DFT results

Compound; System; Functional; Bader charge of Zn (ground state) [e]; Change in the Bader charge of Zn (from the perfect crystal) [e]
wurtzite OZn; Ir-for-Zn substitution (Ir_{Zn}), charge +3, atom: Zn with 3 O at 1.90 Å, 5.3 Å from the defect; DFT-r2SCAN; 1.23; -0.04